[r2SCAN meta-GGA] ilmenite CdSnO3: E_form = -1.7 eV/atom